Computed values

DD-PBE0 on HSE06 geometries gives a Si$_{i}$ center in zinc-blende Si$_{0.5}$Ge$_{0.5}$ (F$\bar{4}$3m) (an ordered alloy, charge -1, spin 1/2, about C1 symmetry, nucleus: Si with 4 Si at 2.35 to 2.46 Å and 1 Ge at 2.53 Å, part of the defect, 2.53 Å from the atom with the most spin) (remark: the state is in doubt; probably depends on the cell's size; the isotropic part lacks core polarization) a ²⁹Si a$_{iso}$ of 18.4 MHz and an anisotropic ²⁹Si hyperfine constant b (A∥ = a + 2b) of 0.57 MHz.
PBEsol on HSE06 geometries gives a nearest-neighbor Fe$_{i}$–H$_{i}$ pair in Si-I (charge +2, spin 3/2, about Cs symmetry, nucleus: Si with 4 Si at 2.34 to 2.36 Å, 4.79 Å from the atom with the most spin, mean of 2 alike) (remark: the isotropic part lacks core polarization) a ²⁹Si a$_{iso}$ of 1.49 MHz and an anisotropic ²⁹Si hyperfine constant b (A∥ = a + 2b) of -0.85 MHz.
HSE06 predicts that a F$_{C}$ center in zinc-blende SiC (3C polytype, charge +2, spin 1/2, about C3v symmetry, nucleus: Si with 1 F at 1.82 Å and 3 C at 1.83 Å, 3.54 Å from the atom with the most spin) (remark: probably depends on the cell's size; the isotropic part lacks core polarization) has a ²⁹Si a$_{iso}$ of -7.13 MHz and an anisotropic ²⁹Si hyperfine constant b (A∥ = a + 2b) of -5.42 MHz.
r²SCAN on HSE06 geometries gives a C$_{Si}$ center in beta-Si$_{3}$N$_{4}$ (charge -3, spin 1/2, about C1 symmetry, nucleus: Si with 4 N at 1.73 to 1.77 Å, 3.03 Å from the atom with the most spin) (remark: this charge is never the stable one; the isotropic part lacks core polarization) a ²⁹Si a$_{iso}$ of -21.8 MHz and an anisotropic ²⁹Si hyperfine constant b (A∥ = a + 2b) of -2.86 MHz.
HSE06 gives a nearest-neighbor Hf$_{Si}$–H$_{i}$ pair in α-quartz SiO$_{2}$ (P3$_{2}$21) (charge 0, spin 1/2, about C1 symmetry, nucleus: Si with 4 O at 1.60 to 1.62 Å, 3.7 Å from the atom with the most spin) (remark: this charge is never the stable one; the isotropic part lacks core polarization) a ²⁹Si a$_{iso}$ of -6.12 MHz and an anisotropic ²⁹Si hyperfine constant b (A∥ = a + 2b) of -0.83 MHz.
DD-PBE0 on HSE06 geometries gives a vacancy of O next to a vacancy of Si in Si2N2O (Cmc21) (charge -1, spin 1/2, about C1 symmetry, nucleus: Si with 1 O at 1.63 Å and 3 N at 1.69 to 1.76 Å, 1.69 Å from the atom with the most spin) (remark: the isotropic part lacks core polarization) a ²⁹Si a$_{iso}$ of 34.0 MHz and an anisotropic ²⁹Si hyperfine constant b (A∥ = a + 2b) of -2.35 MHz.
r²SCAN on HSE06 geometries predicts that a nearest-neighbor v$_{O}$–v$_{Si}$ pair in Hf1 O4 Si1 (I4$_{1}$/amd) (charge -3, spin 1/2, about Cs symmetry, nucleus: Si with 4 O at 1.62 Å, 3.64 Å from the atom with the most spin) (remark: the isotropic part lacks core polarization) has a ²⁹Si a$_{iso}$ of -21.1 MHz and an anisotropic ²⁹Si hyperfine constant b (A∥ = a + 2b) of -0.97 MHz.